We ran r2SCAN+rVV10 on wz-AlN:In,Gd with 4.17% In and 4.17% Gd as percentages of all cation sites (zero stress, one Al₄₄In₂Gd₂N₄₈ SQS supercell, coherent switching path through the planar layered-hexagonal structure) and found that its mean travel of the anions relative to the cations is 1.184 Å and its effective charge of an anion over its travel is -2.97 e.

We ran r2SCAN+rVV10 on Pca2_1 HfO₂:Sr with 3.12% Sr on the cation sublattice and 1.56% compensating plus 3.12% uncompensated V_O on the O sublattice (fully relaxed, one Hf₃₁SrO₆₁ SQS, uniform shift-across (SA) switching path through Pbcm, O passing through the cation planes) and found that its mean travel of the anions relative to the cations is 0.702 Å and its effective charge of an anion over its travel is -2.04 e.

When Sr-substituted polar orthorhombic Hf₀.₅Zr₀.₅O₂ with Sr on 3.12% of cation sites and 1.56% of the O sites vacant to compensate it ((111) film with ε_xx = ε_yy = -2% in the film plane, one Zr₁₆Hf₁₅SrO₆₃ SQS supercell, homogeneous reversal, former spacer layers carrying the polarization afterwards and former polar layers acting as spacers) is calculated with r2SCAN+rVV10, the mean travel of the anions relative to the cations is 0.548 Å and the effective charge of an anion over its travel is -1.97 e.

When polar Pca2₁ orthorhombic ZrO₂ (+3% biaxially strained (101) film, homogeneous polarization reversal, O ions traversing the metal planes, Pbcm path) is calculated with r2SCAN+rVV10, the mean travel of the anions relative to the cations is 0.796 Å and the effective charge of an anion over its travel is -2.05 e.

When vacancy-compensated, anion-doped Pca2₁ ZrO₂ with N on 3.12% of anion sites and 1.56% of O sites empty ((001) film, biaxial strain of +2%, Zr₃₂O₆₁N₂ cell, uniform switching in which the structure passes through the tetragonal phase) is calculated with r2SCAN+rVV10 (remark: the tetragonal structure is distorted), the mean travel of the anions relative to the cations is 0.490 Å and the effective charge of an anion over its travel is -1.89 e.

When Be-substituted polar orthorhombic Hf₀.₅Zr₀.₅O₂ with Be on 3.12% of cation sites and 1.56% of the O sites vacant to compensate it ((111) layer under equibiaxial strain of -2%, one Zr₁₆Hf₁₅BeO₆₃ special quasi-random cell, domain-wall-free switching through Pbcm with oxygen displaced across the cation layers) is calculated with r2SCAN+rVV10, the mean travel of the anions relative to the cations is 0.658 Å and the effective charge of an anion over its travel is -1.99 e.

We ran r2SCAN+rVV10 on polar orthorhombic (Pca21) HfO₂ with Gd on 12.5% of the cation sites and F on 6.25% of the anion sites (fully relaxed, one Hf₂₈Gd₄O₆₀F₄ SQS, uniform shift-across (SA) switching path through Pbcm, O passing through the cation planes) and found that its mean travel of the anions relative to the cations is 0.714 Å and its effective charge of an anion over its travel is -1.89 e.

We ran r2SCAN+rVV10 on wz-GaN:Sr,Sn with 12.5% Sr and 12.5% Sn as percentages of all cation sites (zero stress, one Ga₃₆Sr₆Sn₆N₄₈ SQS supercell, coherent switching path through the planar layered-hexagonal structure) and found that its mean travel of the anions relative to the cations is 1.285 Å and its effective charge of an anion over its travel is -2.99 e.

We ran r2SCAN+rVV10 on polar orthorhombic (Pca21) HfO2 with Y on 6.25% of the cation sites and compensating vacancies on 1.56% of the O sites ((111) film at +1% biaxial strain, one quasi-random Hf30Y2O63 cell, uniform polarization reversal with the polar and spacer layers swapping roles) and found that its mean travel of the anions relative to the cations is 0.511 Å and its effective charge of an anion over its travel is -1.94 e.

When polar orthorhombic (Pca21) Hf0.5Zr0.5O2 with Al on 6.25% of the cation sites and H on 3.12% of the anion sites (stress-free, one quasi-random Hf15Zr15Al2O62H2 cell, uniform polarization reversal with the polar and spacer layers swapping roles) is calculated with r2SCAN+rVV10, the mean travel of the anions relative to the cations is 0.486 Å and the effective charge of an anion over its travel is -1.92 e.

We ran r2SCAN+rVV10 on Ba-substituted polar orthorhombic Hf₀.₅Zr₀.₅O₂ with Ba on 3.12% of cation sites and 1.56% of the O sites vacant to compensate it ((001)-oriented film at -1% epitaxial strain, biaxial, one Zr₁₆Hf₁₅BaO₆₃ special quasirandom structure, uniform switching through the t-phase) and found that its mean travel of the anions relative to the cations is 0.523 Å and its effective charge of an anion over its travel is -2.01 e.

When Sc-substituted polar orthorhombic ZrO₂ with Sc on 12.5% of cation sites and 3.12% of the O sites vacant to compensate it ((001)-oriented film at +2% epitaxial strain, biaxial, one Zr₂₈Sc₄O₆₂ special quasirandom structure, uniform switching through the t-phase) is calculated with r2SCAN+rVV10 (remark: the polar phase is strongly distorted; the tetragonal structure is distorted), the mean travel of the anions relative to the cations is 0.415 Å and the effective charge of an anion over its travel is -1.88 e.

We ran r2SCAN+rVV10 on wz-AlN:Mg,Si with 8.33% Mg and 8.33% Si as percentages of all cation sites ((0001) thin film, in-plane biaxial strain +1%, one Al₄₀Mg₄Si₄N₄₈ quasirandom supercell, homogeneous ferroelectric switching along the path through the planar h-BN-like configuration) and found that its mean travel of the anions relative to the cations is 1.144 Å and its effective charge of an anion over its travel is -3.01 e.

We ran r2SCAN+rVV10 on polar orthorhombic (Pca21) ZrO₂ with Y on 6.25% of the cation sites and Cl on 3.12% of the anion sites (fully relaxed, one Zr₃₀Y₂O₆₂Cl₂ SQS, uniform shift-across (SA) switching path through Pbcm, O passing through the cation planes) and found that its mean travel of the anions relative to the cations is 0.675 Å and its effective charge of an anion over its travel is -2.00 e.

When polar orthorhombic (Pca21) ZrO2 with Sc on 3.12% of the cation sites and H on 1.56% of the anion sites (stress-free, one quasi-random Zr31ScO63H cell, uniform polarization reversal through the tetragonal structure) is calculated with r2SCAN+rVV10, the mean travel of the anions relative to the cations is 0.571 Å and the effective charge of an anion over its travel is -1.94 e.

We ran r2SCAN+rVV10 on polar Pca2₁ orthorhombic Hf₀.₅Zr₀.₅O₂ ((011) layer under equibiaxial strain of +3%, one Hf₁₆Zr₁₆O₆₄ special quasi-random cell, domain-wall-free switching through Pbcm with oxygen displaced across the cation layers) and found that its mean travel of the anions relative to the cations is 0.777 Å and its effective charge of an anion over its travel is -2.06 e.